Simulation summary

orthorhombic Sr3SiO [No. 74] by GGA-PBEsol => bulk modulus 51 GPa
trigonal SrCoO6Cl [No. 149] by PET-OMat-S (machine-learned potential) (remark: without LO-TO splitting) => highest zone-center phonon 712 cm-1
tetragonal CaZn2Ag2 [No. 139] by optB88-vdW => volume 20.5 Å³/atom
rhombohedral Cs2Na2HgAs2 [No. 166] by HSE06 => calculated band gap 1.25 eV